First-principles data

Pb6S5Se (P-3m1) | HSE03 | computed lowest direct band-gap energy E_dir 0.729 eV
Ba2O3Sr (Immm) | DFT-PBEsol | computed lowest direct band-gap energy E_dir 2.024 eV
B4 MgSe, -4.5% (10-10) biaxial strain | hybrid DFT (HSE06) | computed lowest direct band-gap energy E_dir 3.565 eV | strain energy 23.00 meV per atom | ⟨σ∥⟩ (tension positive) -3.062 GPa; vs measured: unstrained MgSe (zinc blende, F-43m): band gap 4.05 eV (300 K)
AlInRaTe4 (I222), -1.2% uniaxial strain parallel to [100] | LMBJ | computed lowest direct band-gap energy E_dir 1.981 eV
BiO3Sc (R3c) | DD-RSH-CAM | computed lowest direct band-gap energy E_dir 5.161 eV
As2B3Sb (I-4m2), -2% (001) biaxial strain | hybrid DFT (HSE06) | computed lowest direct band-gap energy E_dir 1.677 eV
BeCd6SeTe6 (R3m) | r²SCAN0 | computed lowest direct band-gap energy E_dir 2.304 eV
NbO6SbSr (Cm) | DD-r²SCANH | computed lowest direct band-gap energy E_dir 5.946 eV
NbO4Rh (I4_1md) | DD-RSH-CAM+SOC | computed lowest direct band-gap energy E_dir 3.197 eV
BaBrSe (Immm) | hybrid DFT (HSE06) | computed lowest direct band-gap energy E_dir 2.818 eV
AlS (P63/mmc), at 6 GPa | r²SCAN+rVV10 | computed lowest direct band-gap energy E_dir 2.494 eV
montroydite (HgO), -1% (001) biaxial strain | GW (G₀W₀@r²SCAN) | computed lowest direct band-gap energy E_dir 3.080 eV